Computed values

DFT-r2SCAN run on VCrGaC (P6_3mc) finished: density = 6.55 g/cm³, energy above competing phases = 40 meV/atom, cohesive energy = 4.98 eV/atom, states at Fermi level = 0.45 per eV per atom
the Bethe-Salpeter equation (on r²SCAN's bands) run on silicon(IV) oxide (SiO2) (I-42d) finished: binding energy of the lowest singlet exciton by the Bethe-Salpeter equation = 1.407 eV, height of the first bright exciton above the lowest singlet = 1203 meV [experiment: SiO2 (α-quartz, P3121): exciton binding energy 0.6 eV (single crystal, approximate, absorption edge minus first exciton peak)]
DFT-r2SCAN run on Mn9Be5Si13 (I4mm) finished: density = 5.33 g/cm³, energy above competing phases = 8 meV/atom, cohesive energy = 4.29 eV/atom, states at Fermi level = 0.28 per eV per atom
DFT-HSE06 run on Rb2SnBr5Cl (I4mm) finished: calculated least direct gap = 2.18 eV
DFT-r2SCAN run on NaWN2 (P6_3/mmc) finished: formation energy = -0.54 eV per atom
DFT-HSE06 run on thallium calcium chloride (TlCaCl3) (Pm-3m) finished: formation energy = -1.96 eV per atom
DFT-HSE06 run on Ba3Dy2O3(BO3)2 (P6_3/mmc) (remark: 4f levels left out) finished: calculated least direct gap = 4.83 eV
DFT-r2SCAN run on PrGaAl (P-6m2) finished: formation energy = -0.69 eV per atom
DFT-PBE run on TlLaSe2 (R-3m) finished: formation energy = -1.45 eV per atom
r²SCAN+U run on CdFeF6 (P-31c) finished: largest atomic moment = 3.35 μB, magnetisation = 0.44 T, lead of parallel spins over the best other order = 6 meV per magnetic atom
r²SCAN+U run on BeCoO2 (P4_12_12) finished: net magnetic moment = 0.00 μB per atom
r²SCANh run on AgZn2BS4 (I-4) finished: net magnetic moment = 0.00 μB per atom
DFT-r2SCAN run on lithium tetrahydridoberyllate (Li2BeH4) (I4_1/a) finished: density = 0.62 g/cm³, cohesive energy = 2.64 eV/atom
DFT-PBE run on Ta3Sn (Pm-3n) finished: shear modulus = 29 GPa, Young's modulus = 82 GPa
r²SCAN0 run on aluminum orthophosphate (AlPO4) (Cc) finished: formation energy = -2.93 eV per atom [experiment: AlPO4 (phase not stated): formation enthalpy -1733.8 kJ/mol (single crystal, 298 K)]
DFT-HSE06 run on Ni2Zr3S6 (R3) finished: calculated least direct gap = 1.34 eV
DFT-r2SCAN run on RbLiCrO4 (P6_3) finished: net magnetic moment = 0.00 μB per atom
r²SCAN+U run on KAgCrO4 (Imma) finished: calculated band gap = 1.48 eV
r²SCAN+rVV10 run on chromous bromide (CrBr2) (C2/m) finished: density = 4.44 g/cm³, energy above competing phases = -30 meV/atom, cohesive energy = 3.22 eV/atom [experiment: density 4.236 g/cm³ (monoclinic, 298 K), cohesive energy 3.18 eV per atom (heats of formation)]
r²SCAN+rVV10 run on AgAlS2 (P3m1) finished: calculated band gap = 2.32 eV [experiment: AgAlS2 (chalcopyrite, I-42d): band gap 3.13 eV]
r²SCAN+rVV10 run on AuNbI6 (C2/m) finished: net magnetic moment = 0.00 μB per atom
DFT-r2SCAN run on GdY2As2 (Immm) finished: calculated band gap = 0.00 eV
DFT-HSE06 run on Ba2LaO2(AsO4) (Amm2) finished: formation energy = -2.57 eV per atom
r²SCAN+U fit to orders, Monte Carlo run on Ca3Fe2O5Cl2 (I4/mmm), transition: Néel finished: Néel temperature by the fit to orders = 564 K